Crystal & Symmetry & Theory & Result \\
\hline
AlSi6 & Pmm2 & DFT-r2SCAN & volume 20 Å³ per atom \\
Na2Mg(SO3)2·2H2O & P-1, triclinic & DFT-HSE06 & calculated least direct gap 6.66 eV \\
Ca1 Cu1 Ge2 O6 & C2/c, monoclinic & r²SCAN+U & net magnetic moment 0.0 μB per atom \\
ScTi4P5 & P63/mmc & r²SCAN+rVV10 & volume 16 Å³ per atom \\
Co7 Cr3 Ga6 & P4/mmm, tetragonal & DFT-r2SCAN & formation energy -0.1 eV per atom \\
MgCdSi & P3 & DFT-r2SCAN & formation energy 0.0 eV per atom \\
Sc2TaS5 & P-3 & r²SCAN+rVV10 & density 4.35 g/cm³; energy above competing phases 75 meV/atom; cohesive energy 5.78 eV/atom; states at Fermi level 0.38 per eV per atom \\
MnFeSi5 & Cmcm & DFT-r2SCAN & net magnetic moment 0.0 μB per atom \\